Computed values

| formula | system | functional | remark | F_restoring on AlF at t = 154.67 fs [eV/Å] |
|---|---|---|---|---|
| fluorinated α-Al2O3(0001), with 15.3 bridging F per nm² | recoil ejection of AlF from the surface, kick along the outward normal to the group AlF as a whole with ligands that it shared with its neighbours, which has 3 Al-O, 2 Al-F and 1 F-Al bonds to the surface and whose Al lies 0.84 Å below the highest atom, 1.37 nm² cell at 0 K, one trajectory after a recoil of 7.416 eV | r2SCAN molecular dynamics | may be off, as the trajectory didn't conserve energy well | -3.78 |